Simulation summary

A surface O atom (bonded to H and Al, and to Al of the adsorbate; donating 2 H bonds to O; 0.2 Å above the adsorbate-free surface's top heavy atom) beside the adsorbed product of the step O-H* + O-AlMe2* → (O)2AlMe* + CH4 (earlier: AlMe3 monomer binds at O-H and loses Me as CH4) on hydroxylated α-Al<sub>2</sub>O<sub>3</sub>(0001) surface with 15.3 bridging OH groups per nm² (coverage 0.73 per nm²) was studied in r²SCAN on r²SCAN+rVV10 geometries (remark: the product may have lower forms), where its Bader charge on O in the ground state equals -1.55 e and its Bader charge on core-ionised O, counting the hole's positive charge equals -0.95 e.